Within PBE+D3(BJ), the (110) surface of Ba2S3 [I41md] (4.3 Å film) (remark: doubtful: it includes the strain energy of another functional's geometry) is found to have a γ_surf of 0.46 J m-2.

The (001) face of monoclinic Ni3In2Sb2 [C2/m, No. 12] (9.9 Å thin film) was studied in PET-OMat-S (machine-learned potential), where its γ_surf equals 0.59 J m-2.

Within rigid-ion Morse (force field), the (11-20) face of 2H-copper aluminum oxide (4.3 Å thin film) is found to have a γ_surf of 1.57 J m-2.

The (110) face of tetragonal InLiO [P4/mmm, No. 123] (6.4 Å thin film) was studied in MACE-MPA-0 (machine-learned potential), where its γ_surf equals 0.59 J m-2.

The (110) face of cubic Mg2ZnPd [Fm-3m, No. 225] (6.9 Å thin film) was studied in GGA-PBE, where its γ_surf equals 0.88 J m-2.

The (111) face of cubic CoCu3 [Pm-3m, No. 221] (8.2 Å thin film) was studied in MEAM (force field), where its γ_surf equals 1.28 J m-2.

The (001) surface of MoOSe [P213] (5.6 Å film) was studied in r²SCAN (remark: doubtful: the cells may differ in a second way, such as a distortion that only some of them made, so their differences needn't come from the stated change), where its γ_surf equals -0.20 J m-2.

Within SevenNet-l3i5 (machine-learned potential), the (100) face of orthorhombic ordered PbS0.2Se0.8 [Immm, No. 71] (6.5 Å thin film) is found to have a γ_surf of 0.49 J m-2.

The (110) face of cubic LiAg2Cd [Fm-3m, No. 225] (6.9 Å thin film) was studied in GGA-PBE, where its γ_surf equals 0.70 J m-2.

The (001) face of rock-salt silicon carbide (4.1 Å thin film) was studied in PET-OMat-S (machine-learned potential), where its γ_surf equals 1.15 J m-2. As measured, SiC (phase not stated) has a mean surface energy of 2.8 J/m² (ceramic).

The (11-20) face of rhombohedral AuGaTe2 [R3m, No. 160] (4.5 Å thin film) was studied in GGA-PBEsol (remark: doubtful: it includes the strain energy of another functional's geometry), where its γ_surf equals 0.15 J m-2.

The (11-20) surface of CdBe4S3Se2 [R3m] (7.2 Å film) was studied in r²SCAN, where its γ_surf equals 0.36 J m-2.

Within GGA-PBE, the (100) surface of In4S5Se [C2] (9.7 Å film) is found to have a γ_surf of 0.31 J m-2.

Within GGA-PBE, the (100) surface of WMoSi4 [C2/m] (7.8 Å film) (remark: doubtful: it includes the strain energy of another functional's geometry) is found to have a γ_surf of 2.38 J m-2.

The (11-20) surface of C2Si [P3m1] (8.8 Å film) was studied in GGA-PBE, where its γ_surf equals 1.99 J m-2.

The (0001) face of hexagonal hafnium carbide [P6_3/mmc, No. 194] (4.6 Å thin film) was studied in GGA-PBEsol (remark: doubtful: it includes the strain energy of another functional's geometry), where its γ_surf equals 1.85 J m-2. In experiments on HfC (phase not stated), the mean surface energy is 2.13 J/m² (1723 K, multiphase equilibrium).

Within optB88-vdW, the (100) face of tetragonal RuCuAl4 [I422, No. 97] (11.9 Å thin film) (remark: doubtful: it includes the strain energy of another functional's geometry) is found to have a γ_surf of 1.64 J m-2.

Within vdW-DF-C09, the (100) surface of NiSi [Pmmn] (7.4 Å film) (remark: doubtful: it includes the strain energy of another functional's geometry) is found to have a γ_surf of 2.15 J m-2.

Within revPBE, the (100) face of orthorhombic cobalt monoboride [Pnma, No. 62] (10.2 Å thin film) (remark: doubtful: it includes the strain energy of another functional's geometry) is found to have a γ_surf of 2.83 J m-2.

Within SCAN, the (110) surface of SrCaOsH6 [F-43m] (10.4 Å film) (remark: doubtful: it includes the strain energy of another functional's geometry) is found to have a γ_surf of 0.82 J m-2.

The (010) face of orthorhombic titanium monosilicide [Cmmm, No. 65] (4.1 Å thin film) was studied in r²SCAN (remark: doubtful: it includes the strain energy of another functional's geometry), where its γ_surf equals 1.04 J m-2.

The (110) face of tetragonal PtAl [P4/mmm, No. 123] (13.7 Å thin film) was studied in LDA (remark: doubtful: it includes the strain energy of another functional's geometry), where its γ_surf equals 1.34 J m-2.

Within GGA-PBE, the (11-20) face of trigonal NiAs2O6 [P-31m, No. 162] (9.7 Å thin film) is found to have a γ_surf of 1.00 J m-2.

The (110) face of orthorhombic LaSO [Cmce, No. 64] (8.0 Å thin film) was studied in GGA-PBEsol, where its γ_surf equals 0.96 J m-2.